DFT results

HSE06 at r2SCAN's lattice gives the complex formed by a S-on-O substitution and H at an interstitial site (S_O–H_i) in zincite (ZnO) (charge +1, Cs symmetry, local vibrational mode: the highest of 4 found about its light atoms, mainly a stretch of O-H) (remark: further local modes may be missing) a vibrational frequency in the harmonic approximation of 3592 1/cm. HISS predicts that C on O's site with added H near the interface of amorphous SiO2 on amorphous InGaZnO4 (model 2) (1.7 Å into the amorphous SiO2 from interface 1) (remark: one site in one model; the same calculation in HSE06 missed its lab check) has an ε(+1/0) − E_VBM, a-InGaZnO4 of 3.23 eV. HSE06 on r2SCAN geometries predicts that an O atom (bonded to 1 In, 1 Ga and 2 Zn; 2.81 Å from the defect) at an O vacancy holding one H (charge +1; as H on metal; the missing O was bonded to 1 In and 2 Zn; nearest metals Zn at 1.8 Å, In at 2.0 Å, Zn at 3.0 Å, Zn at 3.1 Å and Ga at 3.1 Å) in a-In–Ga–Zn–O with cation ratio In:Ga:Zn = 1:1:4 (remark: such values missed their lab check; a learned potential made the glass) has a ¹⁷O quadrupolar coupling constant C_Q of 3.00 MHz. PBEsol on r2SCAN geometries gives a W-on-Ti substitution (WTi) in cubic TiC (Fm-3m, cubic) (remark: not checked against measurements) a heat of solution of tungsten (references: bulk W and bulk Ti) of 0.77 eV. transition-state theory on r2SCAN+rVV10 gives MoO2Cl2 adsorbed on a full inhibitor layer of trimethoxy(propyl)silane (bound by Si(nPr)(OMe)3 + H* → SiC5H13O2* + CH4O; 1.6 per nm²), less one molecule per cell, on amorphous Ta2O5 film surface with an areal OH density of 4.7/nm² (1.27 nm² of surface per supercell) (remark: not checked against measurements; one patch of a glass that a learned potential made; the slab has a lower form; with estimated vibrations) an Arrhenius activation energy of molecular desorption at 400 °C of 1.15 eV, a log10 of the frequency factor for molecular desorption in s⁻¹ at 400 °C of 17.8, a log10 of the molecular desorption rate constant in s⁻¹ at 250 °C of 6.7, a log10 of the molecular desorption rate constant in s⁻¹ at 400 °C of 9.2 and a log10 of the molecular desorption rate constant in s⁻¹ at 550 °C of 10.7. r2SCAN+rVV10//rev-vdW-DF2 predicts that the reaction AlH(Me-amd)* → Al(Me-amd)* + H* on Al/Sc-terminated Al3Sc(111) (Me-amd: N,N'-dimethylacetamidinate) (remark: this method puts whole depositions too far uphill) has an energy change of the surface reaction, each species adsorbed on its own of -0.08 eV. rev-vdW-DF2 predicts that the reaction Ru(CH3C(O)CHC(CH2)O)(acac)2* → Ru(acac)2* + CH3C(O)CHC(CH2)O* on Ru(0001) precovered with 15.7 Si per nm² (1.59 nm² cell, acac: acetylacetonate) (remark: this method puts whole depositions too far uphill; the search may have missed a lower arrangement of the layer) has an energy change of the surface reaction, each species adsorbed on its own of -2.19 eV. r²SCAN gives a Ga atom (bonded to 4 O at 1.85 to 1.88 Å) (the lower in coupling of 2 such) in a-In–Ga–Zn–O with cation ratio In:Ga:Zn = 1:3:2 (melt-quench model no. 7, without defects) (remark: such values missed their lab check; a learned potential made the glass) a quadrupole interaction constant C_Q of the ⁷¹Ga nucleus of -14.7 MHz and an electric field gradient asymmetry parameter of 0.62. harmonic transition-state theory on rev-vdW-DF2 gives dissociation of adsorbed C2H2 into 2 adsorbed CH on the Si-terminated Mo5Si3(110) surface (remark: this method missed its lab check on barriers) a log10 of the forward rate coefficient in s⁻¹ at 200 °C of -2.8, a log10 of the forward rate coefficient in s⁻¹ at 300 °C of 0.0, a log10 of the forward rate coefficient in s⁻¹ at 400 °C of 2.0, a log10(k_rev/s⁻¹) at 300 °C, per site at unit coverages of -0.1 and a log10 of the reactive sticking coefficient at 300 °C of 0.0. harmonic transition-state theory on rev-vdW-DF2 predicts that *Mo(NH)F2 + *H → *Mo(NH)F + *HF over Mo/N-terminated β-phase Mo2N(001) (remark: this method missed its lab check on barriers) has a log10 of the forward rate constant in s⁻¹ at 200 °C, per site at unit coverages of -2.8, a log10 of the forward rate constant in s⁻¹ at 300 °C, per site at unit coverages of 0.1, a log10 of the forward rate constant in s⁻¹ at 400 °C, per site at unit coverages of 2.1 and a log10(k_rev/s⁻¹) at 300 °C, per site at unit coverages of 11.9. r2SCAN+rVV10 predicts that a rearranged variant of OH/a-Al2O3 after 3.6 F-for-OH substitutions per nm² (periodic surface cell, 1.11 nm² in area) (remark: a rebuilt layer, which a real surface needn't reach; one patch of a glass that a learned potential made) has a modification-induced vacuum level shift, measured against the potential deep inside the slab of 1.23 eV. ωB97M(2) with measured sublimation enthalpies and rev-vdW-DF2's formation energy of the solid gives the reaction 7 Al(CH3)3(g) + TiI4(g) → Al3Ti(s) + 4 AlI(g) + 21 CH3(g) (remark: the same calculation in ωB97M-V missed its lab check) a 298 K reaction enthalpy of 41.44 eV. r2SCAN+rVV10 on rev-vdW-DF2 geometries predicts that an ordered monolayer of the silanetriol C18H40O3Si (O-H* + R-Si(OH)3 → O-Si(OH)2R* + H2O, R = octadecyl) on (0001)-oriented β-Si3N4 functionalized with OH (6.0 nm⁻²) and NH (6.0 nm⁻²) (4 molecules per square nanometre, with 2 in the computational cell) (remark: this kind of calculation missed its lab check; such changes were mostly too negative; the silanes aren't cross-linked) has a Φ_coated − Φ_uncoated (step in E_vac at zero band bending) of -1.41 eV. HSE06 ΔSCF on r2SCAN+rVV10 geometries predicts that an O atom (in HMgO; bonded to H and Mg) of the adsorbed product of the step O-Mg(C5H5)* + H2O → O-Mg(OH)* + CpH (earlier: MgCp2 binds at O-H and loses Cp as CpH) on hydroxylated MgO(111) surface with 13.1 bridging OH groups per nm² (coverage = 1.09/nm2) (remark: its lab check passed, but had no case like this; the product may have lower forms) has a binding energy E_b of the oxygen 1s level with respect to the vacuum level of the surface without adsorbates (calibrated to one measured line) of 533.53 eV and a XPS chemical shift of O 1s from the substrate component of 1.44 eV. LAK ΔSCF on r2SCAN geometries gives an O atom (bonded to 1 Al at 1.84 Å and 2 Hf at 2.01 to 2.15 Å; bonded to the added Al; 4.4 Å into the amorphous HfO2 from the electrode's outer plane) at Al on N's site (2.6 Å into the amorphous HfO2 from the electrode's outer plane) in a stack of non-crystalline HfO2 confined between the (001) faces of two TiN electrodes (remark: atoms' shifts narrowly missed their lab check; one small model of the interface; the stack has a lower, rebuilt form; includes a wider rearrangement of the stack; atoms move off their sites; the shift's zero is unsure by a few tenths of an eV) an O 1s binding energy minus its average over sites 3 to 5.5 Å from the metal in amorphous HfO2 without the defect of 0.59 eV. PBEsol on rescaled r2SCAN geometries predicts that a freestanding 0.43-nm-thick (100)-oriented thin film of cubic NiAl (Pm-3m, cubic) (3-atomic-layer slab with two Al-terminated surfaces) (remark: not checked against measurements) has an E − E_bulk per atom (0 K, μ of excess atoms set to that of metallic Al) of 0.495 eV per atom and a nominal-area surface energy γ (0 K, excess atoms at the chemical potential of bulk Al metal) of 1.45 J m⁻². HISS gives the N2 interstitial in amorphous In2O3 (relative to N2 gas with E_F at the conduction band minimum, for a void-adjacent site whose q = 0 configuration is molecular N2 with neither N metal-bound) (remark: a learned potential made the glass; not checked against measurements; without dispersion; one site in one model) an E^f (q = 0) of 1.49 eV. rev-vdW-DF2 predicts that the reaction 5 Al(C2H5)3(g) + TiI4(g) → TiAl(s) + 4 Al(C2H5)2I(g) + 7/2 C2H4(g) + 7/2 C2H6(g) (remark: this method missed its lab check, putting depositions too far uphill) has a reaction energy from total electronic energies of -0.31 eV, a ΔG_rxn (200 °C, each gas at 1 bar) of -3.52 eV, a ΔG_rxn (300 °C, each gas at 1 bar) of -4.16 eV and a ΔG_rxn (400 °C, each gas at 1 bar) of -4.78 eV. B2GP-PLYP-D3(BJ)//ωB97X-D3(BJ) predicts that the gas-phase ion-pair formation e⁻ + SnMe3(OPh) → SnMe2(OPh)⁺ (rearranged) + CH3⁻ + e⁻ (remark: not checked against measurements) has a thermodynamic energy threshold E_thr at 0 K of 9.44 eV. PBE0-D3(BJ)//ωB97X-D3(BJ) predicts that the gas-phase ion-pair formation e⁻ + SnH(SiH3) → SnH⁺ + SiH3⁻ + e⁻ (remark: not checked against measurements) has a thermodynamic energy threshold E_thr at 0 K of 8.20 eV. ωB97M-V/SMD//B3LYP-D4 with 12 explicit outer waters gives ligand substitution in water (C2H6O7P2²⁻ + [Ga(H2O)6]³⁺ ⇌ [Ga(C2H6O7P2)(H2O)4]⁺ + 2 H2O) (ligand, in any protonation state: 1-hydroxyethane-1,1-diphosphonate) (remark: this method missed its lab check; the method's mean absolute error on like measurements is 1.8 log units) a log K for binding at 25 °C of 7.7 and a ΔG°_rxn(25 °C) of -43.9 kJ/mol. ωB97M-V/SMD//B3LYP-D4 gives the fourth intermediate in the aqueous cleavage of the Si-N bond of Si(NH2)2F-NHSiH3 (a cluster model of silicon nitride) by acid hydrolysis with H3O⁺ (6 further explicit waters, etchant at 1 mol/L, associative path; at this point: adduct) a Wiberg bond order between the central Si and the leaving N of 0.68, a partial charge on the central Si from IAO population analysis of 1.80 e and an IAO charge q(N) of the leaving atom of -1.20 e. transition-state theory on rev-vdW-DF2//r2SCAN+rVV10 gives tricarbonyl(trimethylenemethane)ruthenium adsorbed on a full inhibitor layer of butylphosphonic acid (bound by BuPO3H2 + OH* → PC4H10O3* + H2O; 3.4 per nm²) on amorphous SiO2 film surface with an areal OH density of 4.1/nm² (1.45 nm² of surface per supercell) (remark: not checked against measurements; one patch of a glass that a learned potential made; the slab has a lower form; with estimated vibrations) a log10 of the molecular desorption rate constant in s⁻¹ at 150 °C of 12.4. DD-PBE0 predicts that N_O in amorphous In-Zn oxide (In:Zn = 1:5) (replacing O that was bonded to Zn at 1.95, 1.96, 1.96 and 2.01 Å, Fermi energy at the conduction band edge, with respect to ½N2 and ½O2) (remark: a learned potential made the glass; not checked against measurements, and a related check on crystals missed; one site in one model) has an E^f (q = +1) of 5.58 eV and an E^f (q = -1) of 3.72 eV. ωB97M-V/SMD//B3LYP-D4 predicts that the second transition state in the aqueous cleavage of the Si-O bond of Si(OH)2-O in the ring Si(OH)2O(SiH2O)4 (a cluster model of SiO2) by H3PO4 (3 further explicit waters, etchant at 1 mol/L, associative path; at this point: H transfer) has a Wiberg bond order between the central Si and the leaving O of 0.43, a partial charge on the central Si from IAO population analysis of 1.86 e and an IAO charge q(O) of the leaving atom of -0.90 e. r²SCAN predicts that an I-on-C substitution (IC) in 3C-SiC (F-43m, cubic) (net charge +3 e) has a distance of the iodine atom from its nominal lattice position of 0.00 angstrom. ωB97X-D3(BJ) predicts that the gas-phase abstraction TS connecting the reactants MoF5 + CH3 to the products MoF4 + CH3F (triplet pathway) has an imaginary frequency ν‡ (absolute value) of 771 1/cm, a Mo–C bond length (additional bond between the reactants) of 3.57 angstrom, a Mo-C Mayer bond order (extra bond between the reactants) of 0.27, a net charge of the first reactant fragment from Hirshfeld population analysis of -0.17 e and a summed atomic spin populations Σρ_spin of the reactant 1 fragment of 1.37. LAK on r2SCAN geometries gives an O atom (bonded to 2 In and 1 Ga; to 3 In and 1 Ga without the defect; 2.41 Å from the defect) at an O vacancy (charge +2; the missing O was bonded to 4 In; nearest metals In at 2.4 Å, Ga at 2.4 Å, In at 2.6 Å, In at 2.7 Å and In at 2.7 Å) in a-In–Ga–Zn–O with cation ratio In:Ga:Zn = 3:1:1 (remark: such values missed their lab check; a learned potential made the glass; the structure isn't a minimum in HSE06) a ¹⁷O quadrupolar coupling constant C_Q of 1.15 MHz. detailed balance with unit sticking on r2SCAN+rVV10//rev-vdW-DF2 predicts that SiH2F2 on the Ru/Si-terminated CsCl-type RuSi(110) surface (remark: the same calculation in rev-vdW-DF2 missed its lab check on binding energies; some starts fell apart, so it may be short-lived) has a log10 of the desorption rate constant in s⁻¹ at 200 °C of -3.0, a log10 of the desorption rate constant in s⁻¹ at 300 °C of 0.4 and a log10 of the desorption rate constant in s⁻¹ at 400 °C of 2.8. r²SCAN gives an O atom (bonded to 1 In, 1 Ga and 2 Zn; 3.24 Å from the defect) at interstitial H (charge -1; as H on metal; nearest metals Ga at 1.6 Å, Zn at 2.0 Å, Ga at 2.6 Å, Zn at 3.1 Å and In at 3.2 Å) in amorphous InGaZnO4 of low density (5.53 g/cm³) (remark: such values missed their lab check; a learned potential made the glass; usually not the lowest form at this charge) a ¹⁷O quadrupolar coupling constant C_Q of 1.84 MHz and an electric field gradient asymmetry parameter of 0.66. r2SCAN+rVV10//rev-vdW-DF2 gives Si(CH3)(OC(CH3)(CHC(CH3)(O)))/Mo(110) (remark: the same calculation in rev-vdW-DF2 missed its lab check) an E_form using CH4, SiH4, H2O and H2 gases as references of 2.00 eV. HSE06 on r2SCAN geometries gives an O atom (bonded to 4 Zn; 3.53 Å from the defect) at an O vacancy holding two H (charge +2; as one H on metal and a hydroxyl; the missing O was bonded to 2 In and 2 Zn; nearest metals Zn at 1.9 Å, In at 2.0 Å, In at 2.3 Å, Zn at 3.0 Å and Zn at 3.5 Å) in amorphous oxide of In and Zn in the atomic ratio 1:2 (remark: such values missed their lab check; a learned potential made the glass) a ¹⁷O quadrupolar coupling constant C_Q of 0.93 MHz.